DFT results

crystal, case, method, remark, result
solid Os(C9H12)(acac)2 (C9H12 has SMILES C1=CC2CC=CC(C1)C2), "molecular crystal, SG P-1, 2 f.u./primitive cell, hypothetical packing modeled on the Ru analog", rev-vdW-DF2, this method missed its lab check on differences between like compounds; this functional's sublimation energies depend on the pseudopotentials, static sublimation energy (no vibrations) 138.3 kJ/mol; sublimation enthalpy at 298 K 133.1 kJ/mol; energy to separate the crystal into unrelaxed molecules 143.1 kJ/mol; energy change of a free molecule on relaxing from its shape in the crystal -4.8 kJ/mol
solid Ni(thd)2(C7H18N2) (C7H18N2 has SMILES CN(C)CCCN(C)C), "molecular crystal in P21/c with Z = 4 in the primitive cell, ordered approximant of a disordered structure", rev-vdW-DF2, this method missed its lab check on differences between like compounds; this functional's sublimation energies depend on the pseudopotentials, static sublimation energy (no vibrations) 150.7 kJ/mol; sublimation enthalpy at 298 K (estimated as the static energy minus 2RT) 145.8 kJ/mol; energy to separate the crystal into unrelaxed molecules 156.7 kJ/mol; energy change of a free molecule on relaxing from its shape in the crystal -6.0 kJ/mol
sublimation 1/2 Al2(C9H14N2)2(Me)2(s) → AlC10H17N2(g) (C9H14N2 has SMILES CC(C)(C)[N-]Cc1ccc[n-]1), "molecular crystal, space group C2/c, Z = 4 in the primitive cell", rev-vdW-DF2, this method missed its lab check on differences between like compounds; this functional's sublimation energies depend on the pseudopotentials, static sublimation energy (no vibrations) 192.4 kJ/mol; sublimation enthalpy at 298 K (estimated as the static energy minus 2RT) 187.4 kJ/mol
solid Ru(C20H28) (C20H28 has SMILES CC(C)(C)C([c-]1cccc1)C([c-]1cccc1)C(C)(C)C), "Pbca molecular crystal, 8 f.u. per primitive cell", rev-vdW-DF2, this method missed its lab check on differences between like compounds; this functional's sublimation energies depend on the pseudopotentials, static sublimation energy (no vibrations) 128.1 kJ/mol; sublimation enthalpy at 298 K (estimated as the static energy minus 2RT) 123.2 kJ/mol; energy to separate the crystal into unrelaxed molecules 130.0 kJ/mol; energy change of a free molecule on relaxing from its shape in the crystal -1.9 kJ/mol
Fe(C7H4F6P)2 (solid), "molecular crystal, space group C2/c, Z = 2 in the primitive cell", r²SCAN-D4//rev-vdW-DF2, the same calculation in rev-vdW-DF2 missed its lab check on differences between like compounds, static sublimation energy (no vibrations) 106.5 kJ/mol; sublimation enthalpy at 298 K 101.7 kJ/mol; D4 dispersion part of the static sublimation energy 69.2 kJ/mol
solid Ga(C5H15N2Si)3 (C5H15N2Si has SMILES CN(C)[N-][Si](C)(C)C), "molecular crystal, SG P-1, 4 f.u./primitive cell, hypothetical packing modeled on the In analog", r²SCAN-D4//rev-vdW-DF2, the same calculation in rev-vdW-DF2 missed its lab check on differences between like compounds, static sublimation energy (no vibrations) 115.6 kJ/mol; sublimation enthalpy at 298 K (estimated as the static energy minus 2RT) 110.6 kJ/mol; D4 dispersion part of the static sublimation energy 84.7 kJ/mol
sublimation Ho(O2CtBu)3(s) → Ho(O2CtBu)3(g), "chain structure, space group P63/m, an ordered model of a disordered crystal", rev-vdW-DF2, "this method missed its lab check on differences between like compounds; the volume may be wrong, to judge by measurements; this functional's sublimation energies depend on the pseudopotentials", static sublimation energy (no vibrations) 259.2 kJ/mol; sublimation enthalpy at 298 K 252.9 kJ/mol
solid Fe(C10H14O2)(CO)3 (C10H14O2 has SMILES CC(=O)OC1=CCC(C)(C)C=C1), "molecular crystal, space group P21/c, Z = 4 in the primitive cell", r²SCAN+rVV10//rev-vdW-DF2, the same calculation in rev-vdW-DF2 missed its lab check on differences between like compounds, static sublimation energy (no vibrations) 115.0 kJ/mol; sublimation enthalpy at 298 K (estimated as the static energy minus 2RT) 110.0 kJ/mol
solid Rh(C12H15Si)(cod) (C12H15Si has SMILES C[Si](C)(C)[c-]1ccc2ccccc21), "molecular crystal, space group Pbca, 8 formula units per primitive cell, hypothetical packing copied from the Co analogue", PBE0-D4//rev-vdW-DF2, the same calculation in rev-vdW-DF2 missed its lab check on differences between like compounds, static sublimation energy (no vibrations) 113.9 kJ/mol; sublimation enthalpy at 298 K (estimated as the static energy minus 2RT) 108.9 kJ/mol; D4 dispersion part of the static sublimation energy 135.2 kJ/mol
solid Sr(C17H29)2(thf) (C17H29 has SMILES CC(C)(C)c1cc(C(C)(C)C)[c-](C(C)(C)C)c1), "molecular crystal, SG P21/c, 4 f.u./primitive cell, hypothetical packing modeled on the Ba analog", r²SCAN-D4//rev-vdW-DF2, the same calculation in rev-vdW-DF2 missed its lab check on differences between like compounds, static sublimation energy (no vibrations) 145.5 kJ/mol; sublimation enthalpy at 298 K (estimated as the static energy minus 2RT) 140.6 kJ/mol; D4 dispersion part of the static sublimation energy 107.0 kJ/mol
solid Pt(cod)(Me)Br, "molecular crystal, space group P212121, 4 formula units per primitive cell", r²SCAN-D4//rev-vdW-DF2, the same calculation in rev-vdW-DF2 missed its lab check on differences between like compounds, static sublimation energy (no vibrations) 104.4 kJ/mol; sublimation enthalpy at 298 K 100.9 kJ/mol; D4 dispersion part of the static sublimation energy 55.8 kJ/mol
sublimation Ba2(C9H19N4)4(s) → Ba2(C9H19N4)4(g) (C9H19N4 has SMILES CC(=CC(C)=NN(C)C)[N-]N(C)C), "molecular solid, P-1, 1 f.u. per primitive cell", rev-vdW-DF2, this method missed its lab check on differences between like compounds; this functional's sublimation energies depend on the pseudopotentials, static sublimation energy (no vibrations) 229.4 kJ/mol; sublimation enthalpy at 298 K 226.1 kJ/mol; energy to separate the crystal into unrelaxed molecules 245.1 kJ/mol; energy change of a free molecule on relaxing from its shape in the crystal -15.6 kJ/mol
solid CB4F6O (SMILES [O+]#C[B-](B(F)F)(B(F)F)B(F)F), "molecular crystal, space group P21/c, 8 formula units per primitive cell", PBE0-D4//rev-vdW-DF2, the same calculation in rev-vdW-DF2 missed its lab check on differences between like compounds, static sublimation energy (no vibrations) 68.5 kJ/mol; sublimation enthalpy at 298 K 63.9 kJ/mol; D4 dispersion part of the static sublimation energy 50.8 kJ/mol
sublimation 1/2 Al2(C17H32N3)2(OMe)2(Me)2(s) → AlC19H38N3O(g) (C17H32N3 has SMILES CCN(CC)C(=NC1CCCCC1)[N-]C1CCCCC1), "molecular crystal, space group C2/c, Z = 2 in the primitive cell", PBE0-D4//rev-vdW-DF2, the same calculation in rev-vdW-DF2 missed its lab check on differences between like compounds, static sublimation energy (no vibrations) 160.0 kJ/mol; sublimation enthalpy at 298 K 156.4 kJ/mol
sublimation In2(CH2SiMe3)4(dmae)2(s) → In2(CH2SiMe3)4(dmae)2(g) (CH2SiMe3 has SMILES C[Si](C)(C)[CH2-]), "molecular crystal, space group C2/c, Z = 2 in the primitive cell", rev-vdW-DF2, this method missed its lab check on differences between like compounds; this functional's sublimation energies depend on the pseudopotentials, static sublimation energy (no vibrations) 167.6 kJ/mol; sublimation enthalpy at 298 K (estimated as the static energy minus 2RT) 162.6 kJ/mol; energy to separate the crystal into unrelaxed molecules 174.8 kJ/mol; energy change of a free molecule on relaxing from its shape in the crystal -7.3 kJ/mol
the sublimation 1/2 Ti2(C5Me5)2F6(s) → TiC10F3H15(g), "molecular crystal, space group P21/c, 6 formula units per primitive cell", rev-vdW-DF2, this method missed its lab check on differences between like compounds; this functional's sublimation energies depend on the pseudopotentials, static sublimation energy (no vibrations) 100.6 kJ/mol; sublimation enthalpy at 298 K (estimated as the static energy minus 2RT) 95.7 kJ/mol